DFT results

Calculations on a P_C center in SrHfB2C2 [P-3m1] (1 of 8 replaced) with PBEsol yield an energy of substitution of 0.73 eV. Calculations on Mg6STe3Se2 [C2/m] with PBEsol (remark: doubtful) yield a me* of 0.26 m₀. With HSE06+D3, we obtain for a two-dimensional structure of Ga2SeS [Pmn2_1] (layer count 1) a cleaving energy of 0.19 J m-2. Calculations on a (10-11) slab of rubidium hafnium chloride (~12 Å slab cut parallel to the {111} planes of the cubic parent structure) with PBEsol yield a calculated band gap of 4.15 eV. Calculations on the (110) surface of RhAuGa3 [C2/m] (slab thickness = 8.7 Å) with r2SCAN yield a density of states within about 0.2 eV of the Fermi energy of 0.331 states/eV per atom. With N12, we obtain for the (001) surface of calcium thiosilicate [Fddd] (slab thickness = 11.2 Å) a valence band maximum below the vacuum level of 5.88 eV. Calculations on the (010) surface of InGa2P2Sb [Cm] (slab thickness = 4.1 Å) with vdW-DF yield a calculated band gap of 1.75 eV. With r2SCAN, we obtain for a Cl_S center (next to 4 Cd) in CdZnSSe [P3m1] (Cl doping level: 25%) an a-axis length of 4.041 angstrom, a lattice parameter c of 27.97 angstrom, a mean dopant-site bond length (CN = 4) of 2.842 angstrom and a change in cell volume per atom of 3.017 %. With PBEsol, we obtain for the (110) surface of Pb4SnSeTe4 [I4mm] (slab thickness = 6.4 Å) a valence band maximum below the vacuum level of 4.21 eV. With PET-OMAD-S (machine-learned potential), we obtain for Ca4GeTe2S3 [C2] a largest normal-mode wavenumber at the simulation cell's Brillouin-zone center of 263.6 cm^-1 and a ΔH_mix relative to Ca4GeS5 (I4) and Ca4GeTe5 (I4) of 59.82 meV/atom. Calculations on the (100) surface of VWMoGe6 [Fmm2] (slab thickness = 4.6 Å) with WC yield a vacuum work function of 4.52 eV. With HSE12, we obtain for the (11-20) surface of RbLiSnCl6 [P312] (slab thickness = 9.7 Å) a calculated band gap of 3.18 eV. Calculations on the (11-20) surface of hexagonal cesium vanadium trichloride [P6_3/mmc] (slab thickness = 14.4 Å) with HSE06 (remark: not the ground state) yield a specific surface energy of 0.15 J m-2. With HSE06, we obtain for the (11-20) surface of Y2PTe [P6_3/mmc] (slab thickness = 6.1 Å) a vacuum work function of 3.21 eV. Calculations on a S_As center (site 4 of 5) in In7GaAs5Sb3 [Pm] (1 of 10 replaced) with r2SCAN yield an a-axis length of 6.173 angstrom, a b-axis lattice constant of 4.447 angstrom, a lattice parameter c of 17.58 angstrom, a mean dopant-site bond length (CN = 4) of 2.636 angstrom and a change in cell volume per atom of 0.155 %. Calculations on the (11-20) surface of Sc2SnN [R-3m] (slab thickness = 9.8 Å) with r²SCAN+D3(BJ) yield a vacuum work function of 3.05 eV.